DFT results

Calculations on BaPtZn2Si [I4mm, tetragonal] (same cell size and shape as BaPtZn2Ge) with r2SCAN+SOC yield a density of states within about 0.2 eV of the Fermi level of 0.377 states/eV per atom. With HISS+SOC, we obtain for ZnAl2SeTe3 [P1, triclinic] a theoretical smallest direct gap of 2.644 eV. With DFT (PBEsol), we obtain for CuBr3 [R-3m, rhombohedral] a volume of 25.3 Å³ per atom. With BLYP, we obtain for MgHg2SSe2 [P3m1, trigonal] a theoretical band gap of 0.00 eV. Calculations on RbKHgTe [F-43m] with HSE06 hybrid DFT yield a theoretical smallest direct gap of 2.473 eV. With r2SCAN meta-GGA, we obtain for In3B2P2Sb3 [R3m, rhombohedral] a formation energy of 0.30 eV per atom. Calculations on Sr3Ca3CoCu2Al3 [Cm] (at 1 GPa) with DFT (PBEsol) yield a density of states within about 0.4 eV of the Fermi level of 0.870 states/eV per atom. With DFT (PBEsol), we obtain for MgSnZn2Te4 [I-4, tetragonal] (remark: without LO-TO splitting) a highest zone-center phonon frequency of 230 cm⁻¹. Calculations on Al3As2Sb [I-4m2] with r2SCAN meta-GGA yield a hole mass (harmonic mean over directions) of 0.245 m_e. Calculations on Ni3Sn-type Ni3In (under uniaxial strain of -2.4% in the [1-100] direction, other dimensions fixed) with DFT-LDA yield a density of states within about 0.2 eV of the Fermi level of 1.148 states/eV per atom, a spin polarisation near the Fermi level of -37.83 % and a largest spin moment on one atom of 0.167 μB. Calculations on BaLa2Ga3 [P4/mmm, tetragonal] (same cell size and shape as CaLa2Ga3) with HSE06 hybrid DFT yield a density of states within about 0.2 eV of the Fermi level of 0.503 states/eV per atom. With HSE12s, we obtain for Au2AgCu [P4/mmm, tetragonal] a density of states within about 0.2 eV of the Fermi level of 0.230 states/eV per atom and a mean Fermi velocity of 13.32 10⁵ m/s.